Computed values

Task: estimate the RPBE//rev-vdW-DF2 result for the dissociation step *Ru(PF3)5 → *Ru(PF3)4 + *PF3 on I/Ru(0001) with 2.5 I atoms per nm² already on the surface (simulation cell of 1.59 nm² in the surface plane) (remark: the layer has a lower arrangement that the search missed; the search may have missed a lower arrangement of the layer; the saddle is mainly another motion than the bond's breaking; a reactant or product has no intact minimum; further bonds break past the saddle).
Answer: transition-state energy referenced to the vapour-phase reactant 2.17 eV

Q: What does r2SCAN+rVV10//rev-vdW-DF2 give for the loss of one H atom from adsorbed NH3 to the Mo(110) surface, leaving NH2* and H*, at a C6H6 precoverage of 1.7 per nm² (simulation cell of 1.75 nm² in the surface plane) (remark: the same calculation in rev-vdW-DF2 missed its lab check on clean surfaces' barriers; any barrier to entering the layer is left out)?
A: The transition-state energy referenced to the vapour-phase reactant is -0.25 eV.